[EAM (force field)] Ti7PtAg4 (C2/m) (remark: doubtful: it relaxed to a cell whose proportions differ from the given one's by over 8%): aggregate shear-wave velocity VS = 1.972 km s⁻¹, Debye temperature (elastic) = 255.2 K
[DFT (r2SCAN)] CoAu2In2 (P3m1), point defect Li_Au (11-fold site), 1 in 12 (remark: doubtful: the cells may be in different spin or electronic states, so their differences needn't come from the stated change): ΔV_atom/V_atom = 0.917 %
[MS-PBEl] YCo4Sn6 (I-42m): density of states within about 0.4 eV of the Fermi energy = 0.551 states/eV per atom
[DFT (r2SCAN)] TiMnRhSn (F-43m), point defect Cd_Mn, 1 in 8 (remark: doubtful: the moment doesn't fit the electron count, so bands are partly filled on this k-mesh): total magnetization of the cell = 19.15 μB, highest spin moment of any atom = 3.473 μB
[DFT (PBEsol)] Zn2Al3 (P-3m1), neutral Zn-on-Al antisite (next to 6 Al and 6 Zn), 35-atom cell, Al-rich: formation energy E_f = 0.0 eV
[DD-r²SCANH] PbZnCd2SSe3 (Pm): calculated Eg = 2.2 eV
[DFT (PBEsol)] CdSn2O2Br2, sheet: calculated largest energy gap near the Fermi level = 2.457 eV, calculated gap between the highest occupied and lowest unoccupied levels = 2.457 eV
[DFT (PBEsol)] IrAg2CuAl4 (P3m1), neutral Ag-on-Al antisite (next to 3 Ir), 32-atom cell, from the pure elements: formation energy E_f = 1.9 eV